DFT results

With PBEsol on HSE06 geometries, we obtain for a Be(Ga)-Zr(Ga) pair in β-Ga2O3 (charge +1, spin 1/2, on the Ga site with 4 O at a mean 1.84 Å and the Ga site with 6 O at a mean 2.00 Å, about C1 symmetry, nucleus: Be with 4 O at 1.60 to 1.87 Å, part of the defect, 1.87 Å from the atom with the most spin) an isotropic ⁹Be HFCC a_iso of 2.58 MHz, a ⁹Be dipolar HFC constant A_dip (A∥ = A_iso + 2A_dip) of -0.76 MHz, a beryllium-9 nuclear quadrupole coupling constant (NQCC) of 0.79 MHz and a Voronoi atomic spin population ρ of -0.007 electrons.
Calculations on a Be(B)-C(N) pair in hexagonal BN (at the measured lattice, charge +1, spin 1/2, about Cs symmetry, nucleus: Be with 3 N at 1.67 to 1.88 Å and 1 C at 1.75 Å, part of the defect, 1.67 Å from the atom with the most spin) with HSE06 yield an isotropic ⁹Be HFCC a_iso of 4.04 MHz, a ⁹Be dipolar HFC constant A_dip (A∥ = A_iso + 2A_dip) of 0.46 MHz, a beryllium-9 nuclear quadrupole coupling constant (NQCC) of 0.38 MHz, an asymmetry of the EFG tensor of 0.06, a Voronoi atomic spin population ρ of 0.017 electrons and a s-projected spin magnetization within the atom's PAW sphere of -0.003 electrons.